Calculations on the neutral V_{Ir} defect (5-fold site) in La2TiIr3Si4 (space group P-4m2, #115) (30-atom host supercell, chemical potentials taken from the elemental phases) with HSE (remark: doubtful: it includes the strain energy of another functional's geometry) yield a formation energy E_f of 2.29 eV.

With r²SCAN, we obtain for Hf2TlC (space group P6_3/mmc, #194) an electronic density of states near the Fermi level (within about 0.4 eV) of 0.252 states/eV per atom.

With r²SCAN, we obtain for the (11-20) face of In5NP3As (space group R3m, #160) (4.1 Å thick layer) an electron affinity (EA) of 3.66 eV.

Calculations on the (010) surface of Cs2AgNbS4 (space group Fddd) (17.6 Å film) with GGA-PBEsol yield an electron affinity (EA) of 3.10 eV.

With PBEsol+D3(BJ), we obtain for the Au_{Cd} defect (site 2 of 3) in MgCd7O8 (space group P3m1, #156) (1 out of 21) (remark: doubtful: it includes the strain energy of another functional's geometry) a substitutional energy of 3.58 eV.

Calculations on the Zn_{Al} defect (7-fold site) in Mg2La3Al7 (space group R-3m, #166) (1 out of 28) with r²SCAN yield an a-axis lattice constant of 5.769 Å, a unit-cell parameter c of 27.43 Å, an average of the 7 shortest interatomic distances from the doping site of 2.841 Å and a change in average atomic volume of -0.224 %.

With HSE, we obtain for the (110) face of Zr2RuZn (space group P4/mmm, #123) (11.5 Å thick layer) a calculated energy gap of 0.00 eV.

Calculations on La6Ag2Zn (space group P-3m1, #164) with GGA-PBEsol yield a formation enthalpy of -0.11 eV atom⁻¹.